Calculated properties

Within DFT-HSE06, Ti on In's site next to a vacancy of In in bixbyite In2O3 [Ia-3] (charge -1, spin 1/2, on the In site with 6 O at a mean 2.18 Å and the In site with 6 O at a mean 2.19 Å, about C1 symmetry, nucleus: In with 6 O at 2.13 to 2.23 Å, 4.7 Å from the atom with the most spin) (remark: this charge is never the stable one; the isotropic part lacks core polarization) is found to have a ¹¹⁵In isotropic hyperfine constant of -19.2 MHz and an anisotropic ¹¹⁵In hyperfine interaction constant b (A∥ = a + 2b) of 0.95 MHz.